Q: What does r²SCAN+rVV10 give for a top Al atom (originally bonded to 3 O) carrying 3 Cl and 1 CO (the surface has 3 H on its O atoms) on pristine amorphous Al2O3 surface (periodic surface cell, 1.11 nm² in area) (remark: a state may be metastable; one patch of a glass that a learned potential made)?
A: The atomic charge of Al from Bader analysis is 2.54 e, the total Bader charge of the ligands is -2.51 e, the outward relaxation of the Al atom is 1.00 angstrom, the shortest bond distance from the Al atom to the surface is 1.85 angstrom and the CN of Al to the surface (remaining bonds, excluding ligands) is 2.

Task: estimate the r²SCAN+rVV10 result for a top Al atom (originally bonded to 5 F) on α-AlF3(01-12) at its fivefold-coordinated site (periodic surface cell, 1.92 nm² in area).
Answer: atomic charge of Al from Bader analysis 2.66 e and shortest bond distance from the Al atom to the surface 1.73 angstrom